First-principles data

With r2SCAN on r2SCAN+rVV10 geometries, we obtain for a surface O atom (bonded to H and 2 Zn; accepting an H bond from O; 0.2 Å above the adsorbate-free surface's top heavy atom; one of 2 alike) beside intact adsorbed SiMe2(NMe2)2 on hydroxylated wurtzite ZnO(0001), with 5.6 bridging OH per nm² (coverage 0.92 per nm²) (remark: the slab has an unscreened polarization field; a bond of the surface opens) an O Bader charge (ground state) of -1.26 e and a Bader charge of O with the core hole (hole charge included) of -0.82 e.

Calculations on a Ga atom (bonded to 4 O at 1.80 to 1.88 Å) (the highest in coupling of 3 such) in gallium zinc oxide (amorphous, 1 Ga per 2 Zn) (melt-quench model no. 4, without defects) with r2SCAN with semicore states (remark: such values missed their lab check; a learned potential made the glass) yield a ⁷¹Ga quadrupolar coupling constant C_Q of 19.8 MHz.

With DFT (r2SCAN), we obtain for the Si–Sn complex (SiAs–SnGa) in zinc blende GaAs (charge 0, C3v symmetry, local vibrational mode: the 2nd highest of 2, mainly a stretch of Sn-Si) a harmonic frequency of 367 1/cm, a harmonic frequency calculated in the 64-atom host supercell with one k-point of 372 1/cm and a harmonic frequency with the defect's ²⁸Si replaced by ³⁰Si of 357 1/cm.

With HISS, we obtain for the Au–Ga complex (AuSi–GaSi) in diamond cubic Si (space group #227) (μ_tot(q = +1) = 1 μB, μ_tot(q = 0) = 2 μB) (remark: the spin is unsure; such values missed their lab check) an E_em for electron capture at q = +1 (vertical, if radiative) of 1.07 eV, a vertical electron photoionization energy of the defect in charge state 0 of 1.28 eV, a classical (Franck-Condon) emission energy for radiative hole capture at charge 0 of 0.14 eV and a vertical optical ionization energy, hole to the valence band, initial charge state +1 of 0.36 eV.

With r2SCAN+rVV10, we obtain for the reaction Al-N + H2S → Al-SH + H-N of one molecule with one Al-N bond in vitreous AlN (product structure, from one representative bond of length 1.87 Å between the attacked Al (bound to 4 N) and the departing N (bound to 3 Al, at 110° and 114° to the bond)) (remark: a learned potential made the glass; other bonds change too; the molecule falls apart with no barrier; the attacked bond doesn't fully break) a Bader charge on Al at the site of attack of 2.42 e, a QTAIM charge of the leaving N atom of -2.02 e, a QTAIM charge of the molecule's S atom of -0.85 e and a partial charge (Bader) on the transferred H of 0.39 e.

With hybrid DFT (HSE06), we obtain for Si on O's site in MgZnO2 (space group Pmc21) (an ordered alloy, on the 2a site with 2 Mg + 2 Zn neighbours at a mean 1.98 Å) (remark: an unsure finite-size correction; a charge may not be stable; the host's gap may be too narrow) a (+5/+6) CTL above the VBM of 1.08 eV and a (+5/+6) CTL below the CBM of 2.79 eV.

Calculations on Zn on Ru's site in RuSi (space group Pm-3m) (rich limits set by the pure elements or spontaneous vacancies, ignoring other compounds) with DFT (r2SCAN) (remark: not checked against measurements) yield a dissolution energy of Zn from bulk Zn (Ru-rich) of 2.42 eV and a dissolution energy of Zn from bulk Zn (Si-rich) of 2.15 eV.

With harmonic transition-state theory on rev-vdW-DF2, we obtain for the reaction C2H5* → CH3* + CH2* on Al-terminated NiAl(100) (remark: this method missed its lab check on barriers) a 200 °C forward rate constant, log10(k/s⁻¹) of -4.5, a 300 °C forward rate constant, log10(k/s⁻¹) of -1.4, a 400 °C forward rate constant, log10(k/s⁻¹) of 0.7 and a lg(k_rev/s⁻¹) at 300 °C, site-normalised, unit coverages of -7.6.

With r2SCAN on r2SCAN+rVV10 geometries, we obtain for a free-standing (001) film of 6 cation layers cut from polar orthorhombic (Pca21) ZrO2 (polar axis c, with 1 × (F⁻ added on the positive face and O replaced by F on the negative face) per 27 Å² cell) (remark: not checked against measurements; rough, as the bare film leaves this phase) an energy of reaction of HF with the clean slab to give surface charges and H2O, per charge pair (negative if downhill) of -1.447 eV.

With HSE06 ΔSCF on r2SCAN geometries, we obtain for an In atom (neighbours O at 2.13, 2.16, 2.19, 2.21 and 2.28 Å; H at 1.97 Å; nearest metal In at 3.23 Å; 1.97 Å from the defect) at an O vacancy holding one H (charge +1; as H on metal; the missing O was bonded to 4 In; nearest metals In at 2.2 Å, In at 2.3 Å, In at 2.3 Å, In at 2.4 Å and In at 3.6 Å) in indium gallium oxide (amorphous, 3 In per 1 Ga) (remark: not checked against measurements; a learned potential made the glass; without the cell's charged background, about 0.2 eV higher per unit of positive charge) an In 3d chemical shift in binding energy, referenced to the average of all In sites in the defect-free film of 0.26 eV.

With ωB97M-V/SMD//B3LYP-D4, we obtain for Si-O bond breaking by H3PO4(aq) in SiO2 modeled as a SiF3-OSi(OH)3 cluster (A-type (associative) path, +1 explicit H2O, 1 M etchant) (remark: this method missed its lab check) an electronic energy of TS4 (Si–O bond cleavage) relative to the separated reactants of -20.8 kJ mol⁻¹ and an E_elec(PC) rel. to isolated reactants of -45.0 kJ mol⁻¹.

Calculations on a C atom (in CHFeO2; bonded to H and 2 O) of the adsorbed product of the step O-Fe(C5H5)* + HCOOH → O-Fe(O2CH)* + CpH (earlier: FeCp2 binds at O-H and loses Cp as CpH) on OH-terminated α-cristobalite SiO2(101) bearing 4.9 single Si–OH groups per square nanometer (areal coverage of 0.61 per square nanometer) with PBEsol ΔSCF on r2SCAN+rVV10 geometries (remark: its lab check passed, but had no case like this; the product may have lower forms; less sure, as electrons probably drifted into a level that the hole pulls down) yield a C 1s BE (vs. E_vac of the adsorbate-free surface, one-point calibration to experiment) of 293.87 eV.